Computed values

At the RPBE level, W solute atom at the Σ3 (112) symmetric tilt grain boundary about [1-10] in fcc Cu (solute coverage of one atom per 0.63 nm²) (remark: only its sign in r2SCAN was checked against measurements) shows a Rice-Wang change in the work of separation per solute atom (negative if embrittling) (solute at its most stable site on either fracture surface) of 0.07 eV.
At the RPBE level, a Mg_Al substitutional defect at the Σ5 (310)[001] symmetric tilt GB in CuAl2 (θ) (solute coverage of one atom per 0.91 nm²) (remark: not checked against measurements) shows a Rice-Wang change in the work of separation per solute atom (negative if embrittling) (solute left where the cleavage finds it) of 0.12 eV.